Simulation summary

r2SCAN meta-GGA predicts that Ge at the coincidence interface of Ru(0001) with Ti-terminated TiN(111) (one solute atom per 1.01 nm², matched at 16:13 surface cells, rotated by 13.9°, TiN strained by 0.3% and 0.3%) (remark: not checked against measurements; an idealized interface, with no sites tried inside the TiN; the conductor would break within itself first) has a free-surface segregation energy in ruthenium, solute on the Ru fracture surface, referenced to a bulk substitutional site (negative if bound) of -1.67 eV.

r2SCAN meta-GGA predicts that chromium segregated at the Ru(0001)∥O-terminated α-quartz SiO2(0001) coincidence interface (one solute atom per 0.82 nm², matched at 13:4 surface cells, rotated by 13.9°, SiO2 strained by -0.9% and -0.9%) (remark: not checked against measurements; an idealized interface, with no sites tried inside the SiO2; the fracture surfaces are metastable; the bare oxygen-rich face may have a lower form) has a free-surface segregation energy in ruthenium, solute on the Ru fracture surface, referenced to a bulk substitutional site (negative if bound) of -0.31 eV.

r2SCAN meta-GGA gives Ge at the (20-21)[1-210] symmetric tilt grain boundary in hcp Ru (one solute atom per 0.72 nm²) (remark: not checked against measurements; the host has moments that may be an artifact) a surface binding energy of the solute relative to a substitutional site in bulk Ru, negative for binding, at the most stable site on either fracture surface of -2.07 eV.